1. solid In2(OtBu)6, molecular crystal, space group P-1, 1 formula unit per primitive cell, an ordered model of a disordered crystal: rev-vdW-DF2 mean bond length ⟨d(In–O)⟩ 2.087 Å, closest intermolecular H···H contact 2.26 Å, intermolecular d_min(C···H) 2.87 Å, closest intermolecular C···C contact 3.70 Å